DFT results

Within r2SCAN meta-GGA, a phosphorus-on-zirconium substitution (P_Zr) in lead zirconate titanate 50/50 (Pb2ZrTiO6) in R3m (remark: this charge state isn't settled) is found to have a d_min(P–O), q = +1 of 1.54 Å, a distance of the P atom from the lattice site, charge +1 of 0.60 Å, a d_min(P–O), q = -1 of 1.63 Å and a distance of the P atom from the lattice site, charge -1 of 0.49 Å.